orthorhombic KNbO$_3$, (010) in-plane biaxial strain of -0.8% by HSE06 => calculated E$_{gap}$ 3.45 eV
Ru$_3$Zn$_2$Ge (ruthenium zinc germanide) (space group P2/m) by HSE06 => calculated E$_{gap}$ 0.00 eV